Computed values

Compound & System & Functional & Remark & C_Q (e²qQ/h) of ⁶⁷Zn [MHz] \\
\hline
amorphous InGaZnO4 (cooled at 270 K/ps) & Zn atom (bonded to 4 O; to 5 O without the defect; 3.49 Å from the defect) at interstitial H (charge -1; as a hydroxyl; nearest metals Ga at 2.4 Å, In at 2.6 Å, In at 2.6 Å, Zn at 3.0 Å and Ga at 3.2 Å) & LAK on r2SCAN geometries & such values missed their lab check; a learned potential made the glass; it may ionize in a larger cell; metals trap two of the electrons, and in HSE06 such forms are almost never as stable as charge +1; includes a lasting rearrangement of the glass & 35.6 \\